Simulation summary

compound; case; functional; remark; result
α-cristobalite SiO₂(101) with 4.9 single Si-OH groups per nm²; "reaction O-Sn(NMe2)3* → O-SnH(NMe2)2* + MeN=CH2 (β-hydride elimination; following O-H* + Sn(NMe2)4 → O-Sn(NMe2)3* + HNMe2; the grafted Sn is bonded to one O of the surface), 1.63 nm² cell"; transition-state theory on HSE06-D3(BJ)//r2SCAN+rVV10; not checked against measurements; "common logarithm of the reaction rate constant over the barrier (s⁻¹) at T = 100 °C -17.2; common logarithm of the reaction rate constant over the barrier (s⁻¹) at T = 200 °C -10.8; common logarithm of the reaction rate constant over the barrier (s⁻¹) at T = 300 °C -6.6; common logarithm of the reaction rate constant over the barrier (s⁻¹) at T = 400 °C -3.7"
amorphous InGaZnO₄ with a low mass density of 5.53 g cm⁻³; "In atom (neighbours O at 2.06, 2.13, 2.18, 2.21, 2.22 and 2.33 Å; nearest metal Ga at 3.02 Å; 3.66 Å from the defect) at an O vacancy holding one H (charge 0; as H on metal; the missing O was bonded to 3 In and 1 Ga; nearest metals Ga at 1.9 Å, In at 2.6 Å, In at 2.6 Å, In at 3.2 Å and Ga at 3.2 Å)"; r²SCAN; "a learned potential made the glass; this form is never the stable one in HSE06"; "s-orbital spin population in the atom's PAW sphere 0.001 electrons; on-site p spin magnetisation within the PAW radius 0.001 electrons; d-projected spin population within the atomic PAW sphere 0.001 electrons"